Simulation summary

AuCl6K2Mn (P-3m1, No. 164) by MACE-MPA-0 (machine-learned potential) -> minimum optical phonon frequency ω_min at the Γ point (imaginary modes negative) -88.32 cm^-1
HfO6Pb2Sn (Pmm2, No. 25), +1% biaxial strain in the (010) plane by PBE -> computed minimum direct band gap 2.699 eV
Eu5Ni6Pb4Sn14 (F-43m) by PBE+U -> formation energy -0.26 eV per atom
SeSnTi (P3m1, No. 156), on the lattice of TiSnS by PBE -> density of states N(E) averaged over approximately EF ± 0.2 eV 0.625 states/eV per atom, average band velocity magnitude at EF 3.782 10⁵ m/s
MoS3SeTa (P3m1, No. 156), +2% biaxial strain in the (0001) plane by PBE+D3(BJ) -> computed electronic band gap 0.00 eV
alpha-OPb (P4/nmm, No. 129) by rev-vdW-DF2 -> ρ 9.044 g/cm^3, average nearest-neighbor distance 2.341 Å, cell parameter a 4.033 Å, unit-cell parameter c 5.040 Å, shortest Pb–X distance (X any atom) 2.341 Å; vs observed: density 9.35 g/cm³ (red, tetragonal (litharge), 303 K, X-ray), a = 3.986, c = 5.011 Å (litharge)
PdBi2 (Pnnm) by r2SCAN+rVV10 -> density of states N(E) averaged over approximately EF ± 0.4 eV 0.423 states/eV per atom
HfPtS4 (P2/m, No. 10) by MACE-MPA-0 (machine-learned potential) (remark: doubtful: it includes the strain energy of another functional's geometry) -> formation energy -0.84 eV per atom
Ti5TaAl2C4 (P3m1), +2.4% biaxial strain in the (0001) plane by r2SCAN -> cell parameter a 3.156 Å, unit-cell parameter c 18.40 Å, ρ 5.465 g/cm^3, average nearest-neighbor distance 2.262 Å, shortest Al nearest-neighbour distance 2.884 Å, longest Al bond length in the first coordination shell 3.156 Å
chalcopyrite AlCuTe2, +1.2% uniaxial strain along [110] by PBEsol -> computed minimum direct band gap 1.223 eV; vs observed: unstrained AlCuTe2 (I-42d): band gap 2.06 eV
Al2BN4Y (Pm, No. 6) by PET-OMat-S (machine-learned potential) -> formation energy -1.16 eV per atom
Al2Cu2Rh (R3m, No. 160) by PBEsol -> ρ 7.100 g/cm^3, average nearest-neighbor distance 2.542 Å, cell parameter a 2.749 Å, unit-cell parameter c 30.45 Å, avg. NN distance at the Rh site (12 neighbors) 2.664 Å
Mo2Ni (P-3m1), on the lattice of Ru2Ni by r2SCAN -> density of states N(E) averaged over approximately EF ± 0.2 eV 0.898 states/eV per atom, average band velocity magnitude at EF 4.081 10⁵ m/s
GePt2 (P63/mmc, No. 194), at 15 GPa by PBEsol -> volumetric change -6.883 %
GeSn (P63mc, No. 186), at 1.5 GPa by PET-OMat-S (machine-learned potential) -> V/N 29.1 Å^3/atom
Ga3PAs2 (Pmm2), +2% biaxial strain in the (100) plane by PBEsol -> cell parameter a 3.914 Å, unit-cell parameter b 12.09 Å, unit-cell parameter c 5.681 Å, ρ 4.817 g/cm^3, average nearest-neighbor distance 2.419 Å, shortest P nearest-neighbour distance 2.393 Å
C4Ta3W (C2/m, No. 12), C2/m order with 46% unlike pairs by PBE -> formation energy -0.44 eV per atom
Ge2SiSn (P-4m2, No. 115), -3% uniaxial strain along [100] by GFN1-xTB (tight binding) (remark: without LO-TO splitting) -> ω_max(Γ) 350 cm^-1
Zn2SSe (P3m1), +2% biaxial strain in the (0001) plane, other dimensions held by MACE-MPA-0 (machine-learned potential) -> strain energy Es 7.779 meV atom⁻¹, average in-plane stress (tensile positive) 2.700 GPa
Cu2PI (R-3m), on the lattice of Mn2PI by PBE -> density of states N(E) averaged over approximately EF ± 0.2 eV 0.532 states/eV per atom, average band velocity magnitude at EF 6.550 10⁵ m/s
Al4NbSb4Sc2V (C222, No. 21) by rSCAN (remark: doubtful: it includes the strain energy of another functional's geometry) -> formation energy -0.24 eV per atom
O2Si (I41/amd, No. 141) by PBEsol (remark: doubtful) -> relative total energy (I4/mmm phase taken as zero) 95.57 meV atom⁻¹
AlO6Pb2Ta (P4/mmm, No. 123), +1% biaxial strain in the (001) plane, other dimensions held by PBE (remark: doubtful) -> electron effective mass 0.44 m_e
Al2Ga2P2AsSb (Cm) by PET-MAD-S 1.6 (machine-learned potential) -> V/N 23.0 Å^3/atom